Simulation summary

1. Ba2Sc2O5 (space group Ima2): r2SCAN modulus of elasticity in shear 50.6 GPa, Young's modulus of elasticity 131 GPa, Poisson's ratio 0.30, density ρ 5.03 g/cm^3, incompressibility K 108 GPa, universal elastic anisotropy (A_U) 0.22
2. C4H4CdN6S4 (space group C2/c, #15): r2SCAN+rVV10 modulus of elasticity in shear 6.3 GPa, Young's modulus of elasticity 17.3 GPa, Poisson's ratio 0.36, density ρ 2.44 g/cm^3, incompressibility K 20.2 GPa, universal elastic anisotropy (A_U) 3.1
3. C8H10Cl2O2Ru (space group P-1): r2SCAN+rVV10 modulus of elasticity in shear 9.7 GPa, Young's modulus of elasticity 24.3 GPa, Poisson's ratio 0.25, density ρ 2.25 g/cm^3, incompressibility K 15.5 GPa, universal elastic anisotropy (A_U) 1.7
4. Re3Na2S6 (space group C2/c, #15): r2SCAN modulus of elasticity in shear 23.6 GPa, Young's modulus of elasticity 59.2 GPa, Poisson's ratio 0.25, density ρ 5.96 g/cm^3, incompressibility K 39.9 GPa, universal elastic anisotropy (A_U) 0.65
5. GaAg3La4 (space group P4/mmm, #123): r2SCAN modulus of elasticity in shear 18.9 GPa, Young's modulus of elasticity 50.9 GPa, Poisson's ratio 0.34, density ρ 7.15 g/cm^3, incompressibility K 54.4 GPa, universal elastic anisotropy (A_U) 0.69
6. Pd2La (space group Cmcm, #63): r2SCAN modulus of elasticity in shear 26.4 GPa, Young's modulus of elasticity 72.6 GPa, Poisson's ratio 0.38, density ρ 9.18 g/cm^3, incompressibility K 96.6 GPa, universal elastic anisotropy (A_U) 1.0
7. Pb2PtO6 (space group Pnnm): r2SCAN modulus of elasticity in shear 47.2 GPa, Young's modulus of elasticity 123 GPa, Poisson's ratio 0.30, density ρ 9.39 g/cm^3, incompressibility K 88.4 GPa, universal elastic anisotropy (A_U) 2.0
8. TaBa3NaO6 (space group R-3c, #167): r2SCAN modulus of elasticity in shear 43.5 GPa, Young's modulus of elasticity 113 GPa, Poisson's ratio 0.30, density ρ 6.47 g/cm^3, incompressibility K 92.9 GPa, universal elastic anisotropy (A_U) 0.16
9. SnGa2Mg3 (space group P4/mmm, #123): r2SCAN modulus of elasticity in shear 16.9 GPa, Young's modulus of elasticity 45.7 GPa, Poisson's ratio 0.35, density ρ 4.52 g/cm^3, incompressibility K 52.0 GPa, universal elastic anisotropy (A_U) 0.28
10. MgAg2P2S6 (space group C2/c, #15): r2SCAN+rVV10 modulus of elasticity in shear 18.3 GPa, Young's modulus of elasticity 47.7 GPa, Poisson's ratio 0.31, density ρ 3.60 g/cm^3, incompressibility K 34.3 GPa, universal elastic anisotropy (A_U) 3.7
11. Mg2Sr2Ba3 (space group R-3m, #166): r2SCAN modulus of elasticity in shear 7.5 GPa, Young's modulus of elasticity 18.9 GPa, Poisson's ratio 0.26, density ρ 3.18 g/cm^3, incompressibility K 13.0 GPa, universal elastic anisotropy (A_U) 1.0
12. InZnYCa (space group P4mm, #99): r2SCAN modulus of elasticity in shear 30.8 GPa, Young's modulus of elasticity 76.2 GPa, Poisson's ratio 0.24, density ρ 5.06 g/cm^3, incompressibility K 48.4 GPa, universal elastic anisotropy (A_U) 1.0
13. Ga2PtIr (space group P4/mmm, #123): r2SCAN modulus of elasticity in shear 46.9 GPa, Young's modulus of elasticity 131 GPa, Poisson's ratio 0.40, density ρ 15.2 g/cm^3, incompressibility K 214 GPa, universal elastic anisotropy (A_U) 2.8
14. AlAuTi (space group P63/mmc, #194): r2SCAN modulus of elasticity in shear 62.6 GPa, Young's modulus of elasticity 163 GPa, Poisson's ratio 0.30, density ρ 9.19 g/cm^3, incompressibility K 135 GPa, universal elastic anisotropy (A_U) 0.12
15. Rb3K2TlF6 (space group C2/m): r2SCAN modulus of elasticity in shear 14.9 GPa, Young's modulus of elasticity 39.0 GPa, Poisson's ratio 0.30, density ρ 4.29 g/cm^3, incompressibility K 33.2 GPa, universal elastic anisotropy (A_U) 1.2
16. TiV4Al5 (space group P4/mmm): r2SCAN modulus of elasticity in shear 53.4 GPa, Young's modulus of elasticity 139 GPa, Poisson's ratio 0.30, density ρ 4.35 g/cm^3, incompressibility K 115 GPa, universal elastic anisotropy (A_U) 28